First-principles data

[r2SCAN+rVV10] Zn and Ge co-doped wurtzite AlN (8.33% and 8.33% of cation sites, respectively), unstressed, disorder represented by a single Al40Zn4Ge4N48 quasirandom cell (remark: not checked against measurements): lattice constant a = 3.116 Å, lattice constant c = 5.014 Å
[PBE0-D3(BJ)/SMD//B3LYP-D4 with no outer waters] aqueous conversion of [MoO2(HPO4)(H2PO4)(OH)(H2O)]²⁻ (distorted octahedral, singlet, ligand bound by 2 phosphoryl O, protonated at phosphoryl O ×3) to [MoO2(HPO4)(H2PO4)(OH)]²⁻ (square pyramidal, singlet, ligand bound by 2 phosphoryl O, protonated at phosphoryl O ×3), balanced by liquid water; ligand, in any protonation state: phosphate (remark: not checked against measurements): standard Gibbs energy change at 25 °C = -0.1 kJ/mol
[DD-PBE0 on HSE06 geometries] c-elemental silicon, Al_Si–Fe_i, charge +1, spin 2, about Cs symmetry, nucleus: Si with 4 Si at 2.34 to 2.41 Å and 1 Fe at 2.47 Å, 2.47 Å from the atom with the most spin, mean of 2 alike: net spin on the atom (in its Voronoi cell) = 0.057 electrons
[ωB97M-V//ωB97X-D3(BJ)] gaseous P(SiH3)3, name: tris(silyl)phosphine (remark: not checked against measurements): vertical ionization energy = 9.42 eV, adiabatic ionization energy = 8.24 eV
[rev-vdW-DF2] PH3 on Ni/Si-terminated NiSi(111): shortest bond from adsorbate P to surface Ni = 2.19 Å, longest P-H bond length within the adsorbate = 1.43 Å
[r2SCAN molecular dynamics] hafnium dioxide, oxygen recoil atom, monoclinic baddeleyite structure, axes a < b < c, β = 99°, bonded to 4 Hf, 192-atom cell at 0 K, kicked along [1 0.07 0.37], 61° from pointing at a bonded neighbour, on a line that passes 0.9 Å from the O atom 2.8 Å ahead: greatest kinetic energy of any other atom (after a recoil of 29.7 eV) = 3.8 eV
[optB88-vdW//r2SCAN+rVV10] clean W(110), reaction [C5H4N]* + MoO2Cl2 → Cl* + [C5H4N]MoO2Cl* at a full inhibitor layer of pyridine (bound by pyridine → C5H4N* + ½ H2; 4.7 per nm²), less one molecule per cell,, in-plane cell area 1.48 nm² (remark: not checked against measurements): reaction energy (from the separated reactants to the adsorbed products) = -1.98 eV
[PBEsol ΔSCF on r2SCAN+rVV10 geometries] gaseous tris(tert-butoxy)(hydroxy)silane (Si(OH)(OtBu)3), C atom (bonded to O and 3 C; one of 3 alike), isolated gas-phase molecule: core-level C 1s binding energy (from the vacuum level, calibrated to one measured line) = 292.09 eV, core-level C 1s binding-energy shift (relative to C bonded to 4 H in gaseous CH4) = 1.25 eV
[DD-r2SCAN + one-dimensional multiphonon theory with HSE06 coupling] wurtzite gallium(III) nitride [P6_3mc], W_i, net magnetization 1 μB (q = +3), 2 μB (q = +2), metastable geometry for q = +2 (remark: from an extrapolated curve; near or past the s-wave limit, so it only shows fast capture; depends on where the coupling is taken; such values missed their lab check badly, and real capture can be far faster): direct multiphonon capture cross-section at 300 K (electron capture at charge +3) = 8.8e-16 cm²
[HSE06 (relaxed in HSE06)] amorphous InGaZnO4 after uptake of one water molecule (molecular, or dissociative to give two OH), at a site beside a void where it rests at charge 0 as two hydroxyls, with O bonded to Ga at 1.83 Å, Zn at 1.92 Å, and O bonded to Ga at 1.91 Å, In at 2.11 Å, Fermi level at the conduction band minimum, against water vapour (remark: a learned potential made the glass; not checked against measurements, and a related check on crystals missed; without dispersion; one site in one model; includes a lasting rearrangement of the glass): formation energy (charge 0) = -1.31 eV
[RPBE//r2SCAN+rVV10] otherwise clean Si(001)-2×1 with one Sn atom occupying the closest equivalent top site that is not bonded to the site, reaction Cl* + H* → HCl(g) (recombinative desorption) at the two atoms of one dimer (Si-Cl and Si-H), in-plane supercell area 2.36 nm² (remark: r2SCAN+rVV10 missed its lab check on barriers; no saddle was found): activation barrier = 2.27 eV
[ωB97M-V//r2SCAN+rVV10] H2Se adsorbed on bare anatase TiO2(101), coverage 0.86 per nm², intact (remark: not checked against measurements): adsorption energy (negative if bound) = -0.68 eV
[transition-state theory on rev-vdW-DF2//r2SCAN+rVV10] clean Cu(111), reaction [C6H13S]* + Ru(tmm)(CO)3 → [C6H13S]Ru(tmm)(CO)2* + CO (Ru(tmm)(CO)3 = tricarbonyl(trimethylenemethane)ruthenium) at a full inhibitor layer of hexanethiol (bound by HexSH → C6H13S* + ½ H2; 6.1 per nm²), less one molecule per cell,, 1.48 nm² slab cell, gas phase at 10 Pa (remark: not checked against measurements; a structure isn't fully relaxed; from a constrained structure, not a true saddle; with estimated vibrations): Arrhenius activation energy of the reaction from the adsorbed state (250 °C) = 3.52 eV, log10 of the rate constant of the reaction from the adsorbed state in s⁻¹ (250 °C) = -20.9, log10 of the reaction probability per collision (250 °C) = -34.8
[r2SCAN+rVV10] tetragonal HfO2 in P42/nmc with Al at 6.25% of the cation sites, compensating O vacancies at 1.56% and non-compensating O vacancies at 3.12% of the O sites, unstressed, disorder represented by a single Hf30Al2O61 quasirandom cell (remark: not checked against measurements; the tetragonal cell is distorted, and is tetragonal only on average): mean optical permittivity = 4.93
[ωB97M-V/SMD//B3LYP-D4] the aqueous oxidation of the Si-H bond of Si(SiH3)(CH3)(OH)-H (a cluster model of silicon with carbon) by peracetic acid, 3 further explicit waters, etchant at 1 mol/L, an alternative to the lowest path found, one-step oxidation (remark: this method missed its lab check; probably too high, as this functional overestimates saddles with a long O-O bond): Gibbs energy barrier at 25 °C (largest rise from the reactants or any minimum reached first) = 125.7 kJ/mol
[HSE06 hybrid DFT] wurtzite AlN [P63mc], C on N's site next to a vacancy of Al, charge -1, spin 1/2, about Cs symmetry, nucleus: Al with 3 N at 1.87 to 1.92 Å and 1 C at 1.94 Å, 3.12 Å from the atom with the most spin (remark: this charge is never the stable one): quadrupole coupling eQVzz/h of ²⁷Al = 5.55 MHz, field-gradient asymmetry η = 0.65, net spin on the atom (in its Voronoi cell) = 0.000 electrons, net p spin on the atom (in its PAW sphere) = 0.001 electrons